AgMnCl4 [C2/c] by r2SCAN+U+rVV10 → magnetic moment per atom 0.00 Bohr magnetons per atom
Br3SbSrYb2 [P4/mmm, no. 123] by HSE → calculated Eg 1.72 eV